With HSE06 with spin–orbit coupling, we obtain for holes in NaYMgWO6 (P21) (remark: The holes are so heavy that they may hop rather than move in bands, which the calculation assumes) a Seebeck coefficient α for a doping density of 1e+18/cm³ at 600 K of 815 μV K⁻¹, a Seebeck coefficient α for a doping density of 1e+19/cm³ at 600 K of 616 μV K⁻¹, a Seebeck coefficient α for a doping density of 1e+20/cm³ at 600 K of 418 μV K⁻¹ and a Seebeck coefficient α for a doping density of 1e+21/cm³ at 600 K of 224 μV K⁻¹.

Calculations on hole transport in monoclinic SnGe3S4 (Pm, No. 6) with r2SCAN with spin–orbit coupling (remark: The undoped crystal's own electrons and holes change the coefficient by 10 μV/K or more up to 10¹⁸ per cm³ at 900 K, and the second set's often at heavier doping and lower temperature too. Those values hang on the gap, and on giving electrons and holes the same relaxation time. r2SCAN usually makes a gap too narrow. HSE06 gives these bands a gap of 1.45 eV) yield a Seebeck coefficient α for a doping density of 1e+18/cm³ at 600 K of 683 μV K⁻¹, a Seebeck coefficient α for a doping density of 1e+19/cm³ at 600 K of 485 μV K⁻¹, a Seebeck coefficient α for a doping density of 1e+20/cm³ at 600 K of 291 μV K⁻¹ and a Seebeck coefficient α for a doping density of 1e+21/cm³ at 600 K of 114 μV K⁻¹.

With r2SCAN with spin–orbit coupling, we obtain for electron carriers in rhombohedral RbLuSe2 (R-3m, No. 166) a Seebeck coefficient α for a doping density of 1e+18/cm³ at 600 K of -617 μV K⁻¹, a Seebeck coefficient α for a doping density of 1e+19/cm³ at 600 K of -419 μV K⁻¹, a Seebeck coefficient α for a doping density of 1e+20/cm³ at 600 K of -228 μV K⁻¹ and a Seebeck coefficient α for a doping density of 1e+21/cm³ at 600 K of -79 μV K⁻¹.

Calculations on holes in SrSnS2 (Cm) with HSE06 with spin–orbit coupling yield a Seebeck coefficient α for a doping density of 1e+18/cm³ at 600 K of 441 μV K⁻¹, a Seebeck coefficient α for a doping density of 1e+19/cm³ at 600 K of 248 μV K⁻¹ and a Seebeck coefficient α for a doping density of 1e+20/cm³ at 600 K of 102 μV K⁻¹.

Calculations on electrons in Bi3TaO7 (C2221) with HSE06 with spin–orbit coupling yield a Seebeck coefficient α for a doping density of 1e+18/cm³ at 600 K of -716 μV K⁻¹, a Seebeck coefficient α for a doping density of 1e+19/cm³ at 600 K of -518 μV K⁻¹, a Seebeck coefficient α for a doping density of 1e+20/cm³ at 600 K of -321 μV K⁻¹ and a Seebeck coefficient α for a doping density of 1e+21/cm³ at 600 K of -128 μV K⁻¹.

Calculations on electron carriers in orthorhombic ZnSnP14 (Pnma, No. 62) with HSE06 hybrid DFT yield a Seebeck coefficient α for a doping density of 1e+18/cm³ at 600 K of -693 μV K⁻¹, a Seebeck coefficient α for a doping density of 1e+19/cm³ at 600 K of -495 μV K⁻¹, a Seebeck coefficient α for a doping density of 1e+20/cm³ at 600 K of -297 μV K⁻¹ and a Seebeck coefficient α for a doping density of 1e+21/cm³ at 600 K of -110 μV K⁻¹.

Calculations on electrons in SiOF2 (Pnna) with r2SCAN with spin–orbit coupling yield a Seebeck coefficient α for a doping density of 1e+18/cm³ at 600 K of -522 μV K⁻¹, a Seebeck coefficient α for a doping density of 1e+19/cm³ at 600 K of -325 μV K⁻¹ and a Seebeck coefficient α for a doping density of 1e+20/cm³ at 600 K of -148 μV K⁻¹.

With HSE06 with spin–orbit coupling, we obtain for hole transport in monoclinic Ca3Si2O7 (P21/c, No. 14) a Seebeck coefficient α for a doping density of 1e+18/cm³ at 600 K of 722 μV K⁻¹, a Seebeck coefficient α for a doping density of 1e+19/cm³ at 600 K of 523 μV K⁻¹, a Seebeck coefficient α for a doping density of 1e+20/cm³ at 600 K of 326 μV K⁻¹ and a Seebeck coefficient α for a doping density of 1e+21/cm³ at 600 K of 134 μV K⁻¹.

Calculations on electrons in Ag2PdP2O7 (C2/c) with r2SCAN with spin–orbit coupling yield a Seebeck coefficient α for a doping density of 1e+18/cm³ at 600 K of -719 μV K⁻¹, a Seebeck coefficient α for a doping density of 1e+19/cm³ at 600 K of -520 μV K⁻¹, a Seebeck coefficient α for a doping density of 1e+20/cm³ at 600 K of -322 μV K⁻¹ and a Seebeck coefficient α for a doping density of 1e+21/cm³ at 600 K of -128 μV K⁻¹.

With r2SCAN with spin–orbit coupling, we obtain for hole transport in rhombohedral ScInS2 (R-3m, No. 166) (remark: The undoped crystal's own electrons and holes change the coefficient by 10 μV/K or more up to 10¹⁸ per cm³ at 600 K and up to 10¹⁹ at 900 K, and the second set's often at heavier doping and lower temperature too. Those values hang on the gap, and on giving electrons and holes the same relaxation time. r2SCAN usually makes a gap too narrow. HSE06 gives these bands a gap of 0.82 eV) a Seebeck coefficient α for a doping density of 1e+18/cm³ at 600 K of 450 μV K⁻¹, a Seebeck coefficient α for a doping density of 1e+19/cm³ at 600 K of 272 μV K⁻¹ and a Seebeck coefficient α for a doping density of 1e+20/cm³ at 600 K of 106 μV K⁻¹.

With HSE06 with spin–orbit coupling, we obtain for hole transport in monoclinic Bi4V2O11 (Cm, No. 8) a Seebeck coefficient α for a doping density of 1e+18/cm³ at 600 K of 675 μV K⁻¹, a Seebeck coefficient α for a doping density of 1e+19/cm³ at 600 K of 477 μV K⁻¹, a Seebeck coefficient α for a doping density of 1e+20/cm³ at 600 K of 281 μV K⁻¹ and a Seebeck coefficient α for a doping density of 1e+21/cm³ at 600 K of 103 μV K⁻¹.

Calculations on electron carriers in monoclinic Cd2Sn2As3P (C2, No. 5) with r2SCAN with spin–orbit coupling (remark: The undoped crystal's own electrons and holes change the coefficient by 10 μV/K or more up to 10¹⁸ per cm³ at 600 K and up to 10¹⁸ at 900 K, and the second set's often at heavier doping and lower temperature too. Those values hang on the gap, and on giving electrons and holes the same relaxation time. r2SCAN usually makes a gap too narrow. HSE06 gives these bands a gap of 0.50 eV) yield a Seebeck coefficient α for a doping density of 1e+18/cm³ at 600 K of -136 μV K⁻¹ and a Seebeck coefficient α for a doping density of 1e+19/cm³ at 600 K of -71 μV K⁻¹.